Relaxed structures from a DFT study of interstitial H near the interface of amorphous Al2O3 on β-Ga2O3(-201)

They can include metastable forms and reference structures, such as a clean host or a free molecule. Learned potentials proposed many of the starting structures, and made any amorphous part.

A periodic cell (Al96Ga120HO324, net moment 1 μB), relaxed in HSE06:
541
Lattice="10.9108 10.5813 0 -10.2616 10.5813 0 0 0 25.3893" pbc="T T T"
Al 0.459 9.941 0.024
Al 0.784 20.521 0.027
Ga -4.619 8.688 0.111
Ga 5.967 8.688 0.116
Ga 3.67 6.663 0.216
Ga 3.995 17.244 0.216
Ga -0.39 12.839 0.348
Ga -0.714 2.256 0.353
Ga 1.681 4.24 0.439
Ga -2.43 10.73 0.418
Ga 8.155 10.73 0.421
Ga 2.008 14.82 0.439
O 3.369 4.859 0.818
O -5.143 6.947 0.77
O 5.443 6.946 0.772
O 3.695 15.44 0.819
O -2.983 9.081 1.023
O 7.603 9.082 1.027
O 0.983 2.673 1.078
O 0.393 5.52 1.069
O -5.825 9.956 1.103
O 4.761 9.956 1.105
O 1.307 13.254 1.077
O 0.719 16.1 1.068
O -2.198 6.137 1.166
O -0.67 11.051 1.172
O 9.916 11.051 1.175
O -6.381 12.492 1.24
O 4.206 12.493 1.24
O -4.057 14.599 1.159
O 6.529 14.6 1.16
O -1.872 16.717 1.166
O 2.609 7.693 1.292
O -0.101 8.495 1.314
O -8.742 10.429 1.32
O 1.844 10.429 1.318
O -3.612 12.016 1.262
O 6.973 12.017 1.264
O 2.934 18.275 1.292
O 0.224 19.077 1.317
O -1.773 3.387 1.417
O -1.447 13.968 1.417
Ga -4.138 5.892 2.01
Ga -3.813 16.472 2.011
Ga -5.927 14.346 2.08
Ga 4.66 14.347 2.081
Ga 1.035 7.193 2.248
Ga -1.9 8.031 2.18
Ga -7.373 9.28 2.162
Ga 3.213 9.28 2.161
Ga -8.19 12.186 2.23
Ga 2.396 12.185 2.229
Ga 1.361 17.774 2.25
Ga -1.575 18.612 2.182
Ga -5.196 11.377 2.414
Ga 5.39 11.378 2.415
Ga -1.211 4.95 2.477
Ga -2.995 13.484 2.477
Ga 7.591 13.484 2.479
Ga -0.886 15.531 2.477
Ga 0.255 10.112 2.624
Ga 0.579 20.694 2.627
O 4.932 5.317 3.113
O -3.475 7.369 3.141
O 7.112 7.368 3.142
O 5.256 15.899 3.113
O 2.757 3.217 3.154
O 3.081 13.798 3.153
O -0.695 6.718 3.262
O -6.949 10.971 3.298
O 3.638 10.971 3.298
O -4.759 13.109 3.333
O 5.826 13.11 3.335
O -0.37 17.299 3.262
O -2.922 4.639 3.362
O 2.071 6.033 3.429
O -6.301 8.189 3.418
O 4.285 8.189 3.418
O 1.481 8.835 3.411
O -1.336 9.457 3.443
O 9.25 9.457 3.446
O -2.598 15.22 3.36
O 2.396 16.614 3.43
O 1.805 19.417 3.413
O 0.618 1.084 3.479
O -4.134 10.258 3.509
O 6.452 10.259 3.509
O 0.943 11.664 3.477
O -0.067 3.932 3.57
O -1.94 12.35 3.6
O 8.646 12.351 3.602
O 0.258 14.513 3.57
Ga 3.781 6.499 3.952
Ga -4.602 8.539 4.011
Ga 5.984 8.539 4.01
Ga 4.106 17.08 3.955
Ga -0.582 2.269 4.149
Ga 1.655 4.361 4.067
Ga -0.257 12.849 4.146
Ga 1.981 14.941 4.067
Ga -2.472 10.687 4.153
Ga 8.114 10.688 4.155
Ga -0.826 6.878 5.135
Ga -0.501 17.46 5.134
Ga -3.021 4.765 5.21
Ga -7.064 11.099 5.157
Ga 3.523 11.099 5.156
Ga -4.879 13.225 5.192
Ga 5.708 13.226 5.195
Ga -2.696 15.346 5.208
Ga 1.385 8.951 5.25
Ga 1.71 19.534 5.253
O -1.317 5.204 5.725
O 0.856 7.275 5.738
O -7.514 9.429 5.748
O 3.072 9.429 5.745
O -5.363 11.537 5.713
O 5.223 11.538 5.713
O -3.184 13.661 5.748
O 7.403 13.661 5.75
O -0.992 15.786 5.725
O 1.18 17.857 5.739
O 1.502 4.483 5.933
O 3.674 6.6 5.861
O -4.717 8.704 5.896
O 5.869 8.704 5.895
O 1.827 15.063 5.932
O 3.999 17.181 5.863
O -0.71 2.387 5.998
O -4.168 5.955 5.959
O -1.969 8.049 5.957
O 0.215 10.16 5.992
O -2.569 10.834 5.994
O 8.016 10.836 5.996
O -8.193 12.289 5.973
O 2.396 12.289 5.973
O -0.383 12.967 5.995
O -6.028 14.414 5.952
O 4.558 14.416 5.952
O -3.842 16.535 5.958
O -1.643 18.631 5.958
O 0.54 20.743 5.993
Ga 4.855 5.381 6.942
Ga -6.483 8.35 6.941
Ga 4.103 8.35 6.937
Ga 5.182 15.961 6.947
Ga 0.507 1.134 6.989
Ga 2.682 3.249 6.974
Ga -0.294 4.142 6.989
Ga 1.903 6.231 6.956
Ga -3.528 7.488 6.961
Ga 7.057 7.49 6.957
Ga -1.349 9.586 6.988
Ga 9.237 9.589 6.988
Ga -4.327 10.479 6.971
Ga 6.259 10.483 6.973
Ga 0.833 11.713 6.987
Ga -2.15 12.605 7.01
Ga 8.433 12.609 7.016
Ga 3.01 13.83 6.976
Ga 0.035 14.72 6.983
Ga 2.232 16.811 6.954
O 2.528 7.783 7.947
O 2.851 18.364 7.948
O 0.92 2.903 7.996
O -1.857 3.576 8.007
O 3.107 5.025 7.987
O 0.349 5.663 7.996
O -5.307 7.127 7.978
O 5.279 7.127 7.974
O -3.126 9.23 7.991
O 7.46 9.231 7.991
O -5.871 9.895 7.97
O 4.715 9.893 7.971
O -0.943 11.359 8.004
O 9.641 11.361 8.007
O -3.715 12.027 7.993
O 6.869 12.029 7.998
O 1.246 13.483 7.994
O -1.53 14.156 8.001
O 3.433 15.606 7.989
O 0.676 16.242 7.992
O -2.496 6.423 8.219
O -0.31 8.521 8.222
O -8.715 10.643 8.222
O 1.872 10.643 8.22
O -6.537 12.768 8.208
O 4.053 12.769 8.212
O -4.366 14.9 8.214
O 6.221 14.899 8.217
O -2.172 17.006 8.217
O 0.015 19.105 8.221
Ga -3.007 4.762 8.805
Ga -0.804 6.848 8.794
Ga 1.386 8.96 8.773
Ga -7.019 11.085 8.764
Ga 3.568 11.086 8.762
Ga -4.856 13.223 8.777
Ga 5.731 13.227 8.793
Ga -2.681 15.342 8.791
Ga -0.476 17.43 8.78
Ga 1.712 19.542 8.774
Ga -5.408 7.25 9.846
Ga 5.173 7.254 9.838
Ga 0.795 3.038 9.857
Ga 2.982 5.147 9.857
Ga -3.232 9.359 9.856
Ga 7.355 9.365 9.854
Ga -1.057 11.485 9.861
Ga 9.527 11.487 9.865
Ga 1.124 13.619 9.855
Ga 3.313 15.729 9.86
O 0.314 1.352 10.403
O 2.497 3.464 10.4
O 4.678 5.585 10.422
O -3.718 7.681 10.418
O 6.866 7.683 10.412
O -1.541 9.803 10.409
O 9.046 9.802 10.412
O 0.639 11.934 10.402
O 2.824 14.046 10.4
O 5.004 16.164 10.43
O -0.362 4.231 10.636
O -6.572 8.433 10.624
O 4.015 8.43 10.63
O 1.264 9.085 10.632
O -4.391 10.566 10.618
O 6.194 10.567 10.615
O -7.132 11.213 10.625
O 3.453 11.212 10.624
O -2.214 12.686 10.631
O 8.37 12.685 10.639
O -4.962 13.343 10.641
O -0.036 14.813 10.63
O -0.582 17.566 10.648
O 1.588 19.665 10.634
O -3.106 4.887 10.672
O 1.836 6.332 10.67
O -0.909 6.985 10.66
O 5.627 13.347 10.656
O -2.784 15.473 10.663
O 2.162 16.914 10.67
Ga -5.939 9.98 11.628
Ga 4.645 9.986 11.624
Ga -8.904 10.858 11.63
Ga 1.681 10.86 11.629
Ga 6.811 12.106 11.65
Ga -1.584 14.228 11.648
Ga -1.916 3.653 11.658
Ga 0.262 5.76 11.687
Ga -2.691 6.629 11.71
Ga 2.454 7.87 11.664
Ga -0.498 8.735 11.666
Ga -3.772 12.102 11.65
Ga -6.73 12.983 11.666
Ga 3.861 12.991 11.666
Ga -4.568 15.073 11.657
Ga 6.029 15.108 11.71
Ga 0.596 16.339 11.689
Ga -2.33 17.219 11.656
Ga 2.787 18.451 11.666
Ga -0.167 19.319 11.67
O 0.118 10.293 12.618
O -8.28 12.393 12.63
O 2.308 12.393 12.63
O -6.131 14.544 12.645
O -1.739 18.753 12.648
O 0.442 20.874 12.62
O -4.262 6.07 12.696
O -2.06 8.177 12.655
O -7.708 9.609 12.668
O 2.879 9.607 12.668
O -5.527 11.757 12.717
O 5.059 11.751 12.716
O -3.34 13.865 12.711
O 7.257 13.879 12.737
O 4.454 14.541 12.657
O -3.957 16.671 12.661
O -0.872 2.578 12.834
O -1.463 5.417 12.771
O 0.688 7.538 12.785
O -4.9 8.91 12.833
O 5.69 8.914 12.83
O -2.734 11.024 12.838
O 7.849 11.023 12.838
O -0.545 13.162 12.836
O -1.128 16.002 12.756
O 1.008 18.118 12.786
O 1.302 4.674 12.853
O 1.632 15.253 12.853
O 3.46 6.837 12.955
O 3.792 17.424 12.953
Ga 0.819 3 13.393
Ga 7.374 9.35 13.421
Ga -3.217 9.352 13.415
Ga -1.041 11.485 13.355
Ga 9.543 11.484 13.353
Ga 1.148 13.581 13.4
Ga 2.969 5.138 13.465
Ga -5.421 7.271 13.465
Ga 5.134 7.303 13.475
Ga 3.295 15.73 13.459
H -3.239 15.975 13.779
Al -7.789 9.728 14.438
Al 2.796 9.732 14.438
Al -5.578 11.799 14.528
Al 5 11.784 14.524
Al -3.369 14.013 14.524
Al 7.215 13.962 14.537
Al -1.444 5.497 14.596
Al 0.565 7.642 14.602
Al -1.155 16.064 14.599
Al 0.879 18.214 14.607
O 4.455 10.143 14.936
O -6.131 10.156 14.934
O 6.627 12.34 14.996
O -3.948 12.365 14.994
O -2.037 3.877 15.071
O 0.19 5.977 15.115
O -8.965 10.817 15.145
O 1.626 10.822 15.146
O -1.685 14.421 15.111
O 0.5 16.544 15.111
O 0.734 2.896 15.217
O 2.168 8.235 15.159
O -1.17 11.557 15.189
O 9.413 11.559 15.188
O 1.076 13.484 15.225
O 5.996 15.111 15.213
O 2.485 18.815 15.157
O 2.859 5.024 15.269
O -2.567 6.678 15.315
O -5.239 7.375 15.308
O 5.369 7.363 15.305
O -3.32 9.497 15.252
O 7.268 9.497 15.257
O -4.658 15.076 15.261
O 3.204 15.618 15.264
O -0.595 8.754 15.398
O -6.739 12.878 15.371
O 3.86 12.882 15.365
O -2.208 17.293 15.377
O -0.27 19.34 15.408
Al -4.145 6.072 15.918
Al -3.805 16.618 15.894
Al -8.409 12.282 16.008
Al 2.188 12.285 16.011
Al -2.947 11.262 16.106
Al 7.637 11.258 16.116
Al -6.219 14.464 16.133
Al 4.388 14.477 16.108
Al -0.94 2.731 16.21
Al -5.017 9.059 16.161
Al 5.581 9.052 16.174
Al -0.088 10.351 16.178
Al 10.507 10.355 16.173
Al -0.605 13.303 16.227
Al -2.123 8.305 16.432
Al 8.469 8.299 16.45
Al 1.686 15.737 16.447
Al 1.364 5.163 16.453
Al 2.341 8.314 16.964
Al 2.661 18.896 16.962
O 0.11 1.371 17.123
O -4.62 10.715 17.05
O 5.965 10.714 17.055
O 0.439 11.947 17.125
O -2.278 12.805 17.104
O 8.3 12.846 17.057
O -0.092 4.17 17.184
O -6.637 9.05 17.249
O -1.859 10.193 17.226
O 8.719 10.21 17.243
O 0.239 14.745 17.196
O 1.504 6.79 17.346
O -3.834 8.086 17.335
O 3.955 9.043 17.253
O 1.826 17.369 17.344
O -3.658 5.254 17.392
O 6.754 8.1 17.354
O 2.992 14.77 17.433
O -3.325 15.819 17.382
O 2.664 4.195 17.45
O 1.041 9.456 17.454
O -7.66 11.611 17.548
O 2.931 11.607 17.547
O 1.365 20.042 17.455
O -1.276 7.195 17.706
O -5.168 14.088 17.705
O 5.424 14.102 17.672
O -0.949 17.781 17.732
Al -6.168 10.721 17.91
Al 4.42 10.716 17.913
Al -3.288 13.977 18.097
Al 7.302 13.988 18.081
Al -9.185 11.007 18.288
Al 1.404 11.003 18.287
Al -2.383 5.952 18.359
Al -2.061 16.529 18.359
Al 0.327 7.423 18.69
Al 4.144 14.702 18.731
Al 0.656 17.999 18.7
Al 3.816 4.122 18.751
Al -2.462 11.138 18.803
Al 8.114 11.114 18.825
Al -0.371 4.11 18.915
Al -0.045 14.691 18.923
O -2.122 4.262 18.971
O -1.797 14.843 18.979
Al -3.955 8.281 19.108
Al 6.625 8.273 19.122
O -3.637 12.498 19.185
O 6.952 12.498 19.164
O 0.113 5.749 19.557
O 2.104 7.908 19.629
O 0.446 16.326 19.566
O 2.432 18.489 19.627
O 4.17 5.569 19.683
O -3.109 6.812 19.719
O -5.661 8.346 19.708
O 4.92 8.345 19.718
O -3.036 9.643 19.694
O 7.545 9.631 19.716
O -5.9 11.026 19.66
O 4.692 11.025 19.663
O 4.499 16.146 19.671
O -2.793 17.381 19.724
O 0.45 2.879 19.866
O -0.283 8.588 19.92
O -1.12 11.27 19.888
O 9.458 11.266 19.9
O 0.781 13.458 19.867
O 0.046 19.168 19.929
O -9.105 10.761 19.958
O 1.488 10.758 19.956
O -6.788 13.523 20.018
O 3.807 13.523 20.003
Al 3.606 7.183 20.129
Al 3.937 17.762 20.118
Al -5.053 12.649 20.281
Al 5.541 12.648 20.277
Al 1.923 3.07 20.827
Al 1.228 9.108 20.844
Al -6.175 9.716 20.791
Al 4.409 9.718 20.797
Al 2.259 13.65 20.822
Al 1.557 19.691 20.845
Al -0.07 1.276 20.908
Al -1.531 9.612 20.855
Al 9.06 9.603 20.87
Al 0.26 11.858 20.903
O -4.463 14.302 20.981
O 6.129 14.299 20.975
Al 0.316 5.821 21.306
Al 5.35 15.881 21.345
Al 0.645 16.398 21.312
Al 5.023 5.301 21.354
Al -2.604 6.498 21.391
Al -2.28 17.073 21.395
O 1.654 4.66 21.675
O 1.985 15.237 21.675
O -1.355 5.237 21.837
O -6.494 6.866 21.801
O 4.089 6.868 21.812
O -7.673 9.429 21.764
O 2.911 9.428 21.767
O -1.029 15.815 21.841
O -1.943 8.033 21.916
O 0.009 10.242 21.917
O -1.617 18.607 21.921
O 0.335 20.822 21.924
O 1.555 1.827 21.961
O 0.899 7.318 22.004
O -4.867 12.055 21.977
O 5.729 12.055 21.973
O 1.89 12.407 21.957
O 1.227 17.896 22.008
O -4.181 6.241 22.075
O 6.404 6.242 22.082
O -5.048 9.322 22.081
O 5.534 9.324 22.088
O -1.103 2.208 22.246
O -0.774 12.789 22.243
O -2.446 10.54 22.326
O 8.142 10.533 22.336
Al -4.106 10.65 22.748
O 4.282 4.412 22.777
Al -5.105 7.649 22.819
Al 5.481 7.65 22.826
Al 6.481 10.649 22.752
Al -4.664 13.715 22.765
Al 5.927 13.715 22.762
O 4.61 14.991 22.77
Al -1.705 3.736 22.903
Al -1.38 14.314 22.904
Al 2.639 4.761 23.171
Al -1.002 11.225 23.212
Al 9.585 11.225 23.218
Al 2.968 15.341 23.171
O -3.401 3.694 23.495
O -3.078 14.274 23.495
Al -7.485 9.411 23.553
Al 3.101 9.411 23.555
Al 1.727 1.721 23.681
Al 0.972 7.372 23.733
Al -1.964 8.303 23.66
Al 2.054 12.302 23.679
Al 1.299 17.952 23.736
Al -1.639 18.883 23.665
O -3.671 7.973 23.982
O 6.915 7.975 23.986
O -7.216 11.114 24.102
O 3.372 11.114 24.103
O 2.047 3.411 24.15
O 2.189 6.135 24.216
O -0.728 7.047 24.239
O -6.321 8.162 24.183
O 4.264 8.162 24.189
O 2.375 13.991 24.151
O 2.518 16.715 24.217
O -0.401 17.627 24.242
O 1.525 8.951 24.263
O 1.851 19.532 24.265
O 0.232 1.028 24.364
O -0.849 4.155 24.413
O -1.172 9.729 24.402
O 9.415 9.727 24.407
O 0.557 11.609 24.36
O -4.997 12.996 24.41
O 5.59 12.996 24.408
O -0.524 14.732 24.414
O -4.4 10.498 24.5
O 6.188 10.499 24.504
O -2.006 12.253 24.684
O 8.581 12.252 24.686
Al -5.779 11.551 25.145
Al 4.808 11.552 25.146
Al -3.449 13.454 25.147
Al 7.138 13.455 25.147
Al -1.008 5.665 25.297
Al -0.682 16.244 25.298
